First-principles data

amorphous HfO2 with 6.7 OH per nm², reaction CHO2* + H2O → HCOOH + OH* at a full inhibitor layer of HCOOH (bound by HCOOH + OH* → CHO2* + H2O; 6.7 per nm²), 1.19 nm² cell
functional: optB88-vdW//r²SCAN+rVV10
remark: r2SCAN+rVV10 missed its lab check on layers' densities and losses; a higher saddle may lie on the way; an unconfirmed saddle; one patch of a glass that a learned potential made
activation barrier (from the adsorbed state): 1.24 eV
transition-state energy (relative to the separated reactants): 0.55 eV

clean (110) surface of molybdenum, MoF6 adsorbed on a full inhibitor layer of butanal (bound by butanal → C4H7O* + ½ H2; 5.9 per nm²), less one molecule per cell,, A = 1.54 nm² per cell
functional: transition-state theory on r²SCAN+rVV10
remark: not checked against measurements; it binds more strongly between the inhibitors; the adsorbed precursor is ionized, so this holds only at about one per cell; with estimated vibrations
Arrhenius activation energy of molecular desorption (400 °C): 1.58 eV
log10 of the prefactor of molecular desorption in s⁻¹ (400 °C): 15.3
log10 of the rate constant of molecular desorption in s⁻¹ (250 °C): 0.1
log10 of the rate constant of molecular desorption in s⁻¹ (400 °C): 3.5
log10 of the rate constant of molecular desorption in s⁻¹ (550 °C): 5.7

methylated amorphous SiO2 (a model of SiOCH), with 2.8 Si-CH3 and 1.4 OH per nm², Co(CO)3(NO) adsorbed on a full inhibitor layer of (dimethylamino)trimethylsilane (bound by SiMe3(NMe2) + H* → SiC3H9* + C2H7N; 0.7 per nm²), 1.45 nm² cell, gas at 10 Pa
functional: transition-state theory on r²SCAN+rVV10
remark: not checked against measurements; one patch of a glass that a learned potential made; the slab may have a lower form; with estimated vibrations
log10 of the equilibrium fractional coverage by the intact molecule, ignoring reactions (250 °C): -8.3

clean (100) surface of copper, reaction HfCp(NMe2)3 → Hf(C5H5)(NMe2)2* + NMe2* (HfCp(NMe2)3 = (cyclopentadienyl)tris(dimethylamido)hafnium), A = 1.01 nm² per cell
functional: rev-vdW-DF2//r²SCAN+rVV10
remark: r2SCAN+rVV10 missed its lab check on barriers; crowded by its periodic images
transition-state energy (relative to the separated reactants): -0.48 eV

bare Ru(10-10), reaction Ru(EtCp)2 → C14H17Ru* + H* (by C-H scission; Ru(EtCp)2 = bis(ethylcyclopentadienyl)ruthenium) at a full inhibitor layer of aniline (bound by aniline → C6H6N* + ½ H2; 3.3 per nm²), less one molecule per cell,, 0.92 nm² cell
functional: rev-vdW-DF2//r²SCAN+rVV10
remark: not checked against measurements; its electronic state is in doubt; r2SCAN+rVV10's magnetism here may be an artefact
transition-state energy (relative to the separated reactants): -0.62 eV
shift of the transition-state energy by the inhibitor (inhibited less uninhibited surface, each at its best site): 2.66 eV
reaction energy (from the separated reactants to the adsorbed products): -1.18 eV

clean (110) surface of tungsten, reaction C2H5S* + H2O → EtSH + OH* at a full inhibitor layer of ethanethiol (bound by EtSH → C2H5S* + ½ H2; 6.1 per nm²), A = 1.48 nm² per cell
functional: r²SCAN+rVV10
Bader charge of the reacting S atom at the transition state: -0.55 e
Bader charge of the reacting O atom at the transition state: -1.22 e
Bader charge of the reacting H atom at the transition state: 0.42 e

bare TiN(100), reaction [C6H6N]* + CCTBA → [C6H6N]Co2(CO)5(C6H10)* + CO (CCTBA = dicobalt hexacarbonyl tert-butylacetylene) at a full inhibitor layer of aniline (bound by aniline → C6H6N* + ½ H2; 4.5 per nm²), less one molecule per cell,, 1.78 nm² cell, gas at 10 Pa
functional: transition-state theory on optB88-vdW//r²SCAN+rVV10
remark: not checked against measurements; from a constrained structure, not a true saddle; the final products' energy is unknown; with estimated vibrations
log10 of the net rate per site in s⁻¹, ignoring competing reactions (150 °C): -23.1
log10 of the net rate per site in s⁻¹, ignoring competing reactions (250 °C): -19.1
log10 of the net rate per site in s⁻¹, ignoring competing reactions (350 °C): -16.4

H-passivated Si(100)-2×1 with each dimer atom bonded to one H, bis(acetylacetonato)dicarbonylruthenium adsorbed, A = 2.36 nm² per cell
functional: r²SCAN+rVV10
change in the cell's dipole moment on adsorption (positive if its positive end points outward): 0.45 e Å
zero-point correction to the adsorption energy: 0.01 eV
harmonic entropy of adsorption (250 °C, 1 bar): -206 J/(mol K)

wurtzite-structure (B4) CoO(0001) with 5.7 bridging OH per nm², standing in for the native oxide of cobalt, reaction Mo(C6H6)2 → C12H11Mo* + H* (by C-H scission), A = 1.40 nm² per cell
functional: HSE06-D3(BJ)//r²SCAN+rVV10
remark: r2SCAN+rVV10 missed its lab check on barriers; a lower path may exist; a structure isn't fully relaxed
transition-state energy (relative to the separated reactants): 1.48 eV

a-Si3N4 slab terminated by NH2 (4.3 nm⁻²) and NH (4.3 nm⁻²), tetrakis(dimethylamido)hafnium adsorbed on a full inhibitor layer of benzoic acid (bound by PhCOOH + NH2* → C7H5O2* + NH3; 4.3 per nm²), less one molecule per cell,, A = 1.16 nm² per cell
functional: transition-state theory on rev-vdW-DF2//r²SCAN+rVV10
remark: not checked against measurements; one patch of a glass that a learned potential made; the slab has a lower form; with estimated vibrations
log10 of the rate constant of molecular desorption in s⁻¹ (150 °C): 12.6

Si0.5Ge0.5(100) with Si–Ge dimers each carrying OH on the Si and H on the Ge, the OH alternating sides along the row, reaction Ge-H* + RuO4 → Ge-(RuO4·H)*, cell footprint 1.22 nm², gas pressure set to 10 Pa
functional: transition-state theory on r²SCAN+rVV10
remark: this method missed its lab check on sticking probabilities; a lower, reacted state exists; an electron probably moves on adsorption; its electronic state is in doubt; one random arrangement of the alloy
log10 of the net rate per site in s⁻¹, ignoring competing reactions (150 °C): 4.3
log10 of the net rate per site in s⁻¹, ignoring competing reactions (250 °C): 4.2
log10 of the net rate per site in s⁻¹, ignoring competing reactions (350 °C): 4.2
log10 of the net rate per site in s⁻¹, ignoring competing reactions (450 °C): 4.0

bare Rh(111), HfCl4 adsorbed on a full inhibitor layer of (dimethylamino)trimethylsilane (bound by SiMe3(NMe2) → SiC5H14N* + ½ H2; 2.0 per nm²), 0.99 nm² cell
functional: transition-state theory on rev-vdW-DF2//r²SCAN+rVV10
remark: not checked against measurements; it binds more strongly between the inhibitors; its electronic state is in doubt; r2SCAN+rVV10's magnetism here may be an artefact; with estimated vibrations
Arrhenius activation energy of molecular desorption (250 °C): 0.51 eV
log10 of the rate constant of molecular desorption in s⁻¹ (150 °C): 10.4
log10 of the rate constant of molecular desorption in s⁻¹ (250 °C): 11.6
log10 of the rate constant of molecular desorption in s⁻¹ (350 °C): 12.4

distorted cubic TaN(100), bare, reaction Ru(dmbd)(CO)3 → RuC9H10O3* (in which its C bonds to the surface's N; Ru(dmbd)(CO)3 = tricarbonyl(2,3-dimethylbutadiene)ruthenium), cell footprint 1.54 nm², gas pressure set to 10 Pa
functional: transition-state theory on r²SCAN+rVV10
remark: this method missed its lab check on sticking probabilities; a structure isn't fully relaxed; includes a rearrangement of the surface; its electronic state is in doubt; the adsorbed molecule has a nearly broken bond; the ideal slab's distortion is peculiar to this cell; the product can fall back, so it assumes a further step that takes 1 s; with estimated vibrations
log10 of the net rate per site in s⁻¹, ignoring competing reactions (150 °C): -7.0
log10 of the net rate per site in s⁻¹, ignoring competing reactions (250 °C): -5.5
log10 of the net rate per site in s⁻¹, ignoring competing reactions (350 °C): -4.5
log10 of the net rate per site in s⁻¹, ignoring competing reactions (450 °C): -3.8

amorphous WO3 slab with a surface OH density of 4.1 per nm², modeling the native oxide on tungsten, reaction Mo(cht)(CO)3 → Mo(cht)(CO)2* + CO (Mo(cht)(CO)3 = tricarbonyl(cycloheptatriene)molybdenum), A = 1.46 nm² per cell
functional: HSE06-D3(BJ)//r²SCAN+rVV10
remark: not checked against measurements; one patch of a glass that a learned potential made; the path was followed in a higher electronic state
reaction energy (from the separated reactants to the adsorbed products): 0.47 eV

hydroxylated monoclinic ZrO2(-111), with 4.5 bridging OH per nm², carrying the product of Ru(chd)(CO)3 → Ru(chd)(CO)2* + CO, reaction Ru(chd)(CO)2* + H2 → Ru(chd)(CO)2(H2) (which leaves the surface), 1.33 nm² cell
functional: HSE06-D3(BJ)//r²SCAN+rVV10
remark: not checked against measurements
activation barrier (from the adsorbed state): 0.82 eV
transition-state energy (relative to the separated reactants): 0.67 eV
reaction energy (from the separated reactants to the adsorbed products): 0.13 eV
reaction energy (from the separated reactants to the separated products): 0.94 eV
desorption energy of the gaseous product: 0.81 eV

bare WC(0001), W-terminated, tetrakis(dimethylamido)hafnium adsorbed on a full inhibitor layer of (dimethylamino)trimethylsilane (bound by SiMe3(NMe2) → SiC4H12N* + CH3*; 1.1 per nm²), A = 0.88 nm² per cell
functional: transition-state theory on optB88-vdW//r²SCAN+rVV10
remark: not checked against measurements; with estimated vibrations
Arrhenius activation energy of molecular desorption (250 °C): 1.10 eV
log10 of the rate constant of molecular desorption in s⁻¹ (150 °C): 5.9
log10 of the rate constant of molecular desorption in s⁻¹ (250 °C): 8.5
log10 of the rate constant of molecular desorption in s⁻¹ (350 °C): 10.2

a-Al2O3 with an OH site density of 7.2 sites/nm², reaction O-H* + Si3H8 → O-SiH2(SiH3)* + SiH4, cell footprint 1.11 nm², gas pressure set to 10 Pa
functional: transition-state theory on optB88-vdW//r²SCAN+rVV10
remark: not checked against measurements; one patch of a glass that a learned potential made; other bonds change too; the slab has a lower form; with estimated vibrations
log10 of the rate constant of desorption of the gaseous product in s⁻¹ (250 °C): 12.9